First-principles data

| compound | case | method | remark | net spin moment, q = +1 [Bohr magnetons] | largest local magnetic moment by Hirshfeld analysis, on Ga, charge state +1 [Bohr magnetons] |
|---|---|---|---|---|---|
| Si on Ga's site with added H near the interface of Si3N4 on the polar faces of Al0.25Ga0.75N | interface 1: metal-face Al0.25Ga0.75N(0001)/Si3N4, 3.2 Å into Al0.25Ga0.75N | HSE06 | one site in one model; the passivant doesn't stay bonded at the defect; its depth differs with its charge | 1 | 0.38 |